First-principles data

Calculations on amorphous Ge20Te80 with r2SCAN+rVV10 (remark: a learned potential made the glass) yield a density of 5.435 g/cm³, a Young's modulus of 19.1 GPa, a mean coordination of 2.53, a mean bond length of 2.721 Å and a formation energy of 0.0788 eV/atom.

Calculations on cobalt-yttrium metallic glass (82 at.% Co and 18 at.% Y) with r2SCAN meta-GGA (remark: a learned potential made the glass) yield a density of 7.517 g/cm³, a mean coordination of 12.1, a mean bond length of 2.697 Å and a formation energy of 0.0198 eV/atom.

Calculations on a-(Si$_{0.76}$Zr$_{0.24}$)O$_2$ with r2SCAN meta-GGA (remark: a learned potential made the glass) yield a static dielectric constant of 6.12.

With r2SCAN+rVV10, we obtain for a-Al-Zr-La-O (cation ratio Al:Zr:La = 51:30:19) (remark: a learned potential made the glass) a density of 4.642 g/cm³, a Young's modulus of 116 GPa, a mean coordination of the cations of 5.51, a mean bond length of 2.087 Å and a formation energy of -3.47 eV/atom.